The (111) face of Cu3Au-type TiZn3 (slab thickness = 17.8 Å) was studied in optB86b-vdW (remark: doubtful: it includes the strain energy of another functional's geometry), where its γ_surf equals 1.65 J/m^2.

Experiment gives SiC (R3m) a = 3.08, c = 68 Å (27R). 24R-SiC (R3m) was studied in GGA-PBEsol, where its a-axis lattice constant equals 3.081 Å and its lattice parameter c equals 60.45 Å.

Within LDA, a film with its surfaces parallel to the (100) planes of Ga2O3 (ca. 12 Å thick) is found to have a CBM depth below vacuum of 5.21 eV.

Within LDA, N_C in tetragonal LaB5C (#99) (1/4 substitution) (remark: doubtful: it includes the strain energy of another functional's geometry) is found to have a substitutional energy of 0.62 eV.

Within GGA-PBEsol, a (110) film of CoCuAl2 (about 10 Å thick) is found to have a DOS within ~0.2 eV of E_F of 0.487 states/eV per atom and a largest local magnetic moment (spin contribution) of 0.488 μ_B.

The (110) surface of TaNbGa6 (Cmme) (11.5 Å film) was studied in GGA-PBE, where its DOS within ~0.2 eV of E_F equals 0.526 states/eV per atom.

Neutral V_Sr in tetragonal Sr2MnO4 (#139) (28 atoms/cell) was studied in WC (remark: doubtful: the moment doesn't fit the electron count, so bands are partly filled on this k-mesh), where its net spin magnetization integrated over the cell equals 0.514 μ_B and its largest local magnetic moment (spin contribution) equals 2.396 μ_B.

Within GGA-PBE, the (100) surface of rutile MoO2 (P42/mnm) (7.0 Å film) (remark: doubtful) is found to have a DOS within ~0.2 eV of E_F of 0.846 states/eV per atom and a largest local magnetic moment (spin contribution) of 1.169 μ_B.

The (11-20) face of rhombohedral BeGeAs2 (#160) (slab thickness = 3.8 Å) was studied in LDA, where its calculated band gap E_g equals 0.86 eV.

Within GGA-PBE, cubic Li4MgHg3 (#229) is found to have a ρ_calc of 7.347 g/cc, a ⟨d_NN⟩ of 2.884 Å, an a-axis lattice constant of 6.661 Å, an average distance between Hg and its 8 nearest neighbours of 2.884 Å and an average distance between Mg and its 8 nearest neighbours of 2.884 Å.

Within PBE+D3(BJ), a sheet of TiSnSe4 (C2/m) (2 layers) (remark: doubtful) is found to have a cleaving energy of 0.41 J/m^2.

Within LDA, a two-dimensional structure of monoclinic NbWS4 (#8) (2L) is found to have a DOS within ~0.2 eV of E_F of 0.462 states/eV per atom.